DFT results

crystal, space group, method, remark, magnetization M [Bohr magnetons per atom]
KSr2SbTe4, R-3m, r²SCAN+rVV10, -, 0.00
Sc3ZnO, Pm-3m, r2SCAN meta-GGA, -, 0.00
KDyTi2O6, Pmc21, r2SCAN meta-GGA, 4f moments left out, 0.00
(NO2)BrF6, C2/m, r²SCAN+D4, -, 0.00
GeBr2 (germanium(II) bromide), "P-3m1, no. 164", rev-vdW-DF2, -, 0.00
Si3H2S, "C2/m, no. 12", HSE06+D3, -, 0.00
intermetallic RaSr2Ca, "R-3m, no. 166", GGA-PBEsol, -, 0.00
Zr3HgN (zirconium mercury nitride), "Pm-3m, no. 221", GGA-PBEsol, -, 0.00
Zr2CBi2, R-3m, r²SCAN+rVV10, -, 0.00
Li3Sc3AlGe2 (lithium scandium aluminum germanide), "P-62m, no. 189", r2SCAN meta-GGA, -, 0.00
β-TeI, C2/m, optB86b-vdW, -, 0.00
CsCu3ZnTe3 (cesium copper zinc telluride), "R3m, no. 160", r²SCAN+rVV10, -, 0.00
VO2F (vanadium dioxide fluoride), "C2/m, no. 12", r2SCAN meta-GGA, -, 0.00
NaMgCoH6 (sodium magnesium cobalt hydride), "F-43m, no. 216", GGA-PBEsol, -, 0.00
Co2AlB2 (cobalt aluminum boride), "Cmmm, no. 65", GGA-PBEsol, -, 0.00
Sr2PH, "Fm-3m, no. 225", r²SCAN+rVV10, -, 0.00
NaVO2(OH)2, "Pc, no. 7", r2SCAN meta-GGA, -, 0.00
Tc2BeB (technetium beryllium boride), "Amm2, no. 38", GGA-PBE, -, 0.00
KBH4 (potassium tetrahydridoborate), "P-4m2, no. 115", r2SCAN meta-GGA, -, 0.00
SrRuPbH6, F-43m, r2SCAN meta-GGA, -, 0.00
HgBr2, R-3m, r2SCAN meta-GGA, -, 0.00
Ta3NiH, P42/mmc, r2SCAN meta-GGA, -, 0.00
NaTaNbSe4, P3m1, optB86b-vdW, -, 0.00
Ta2BeB2 (tantalum beryllium boride), "P4/mbm, no. 127", r2SCAN meta-GGA, -, 0.00